{"compound": "reaction RuCp2* → Ru(Cp)* + (Cp)* on Ru(10-15) precovered with 8.9 NH per nm²", "system": "1.69 nm² cell", "method": "rev-vdW-DF2", "Ru-C distance in the transition state (breaking bond) [Å]": 2.61, "magnitude of the transition state's imaginary frequency (rigid slab) [cm-1]": 78, "net Bader charge on the adsorbate in the transition state [e]": -0.47, "zero-point correction to the forward barrier [eV]": -0.13}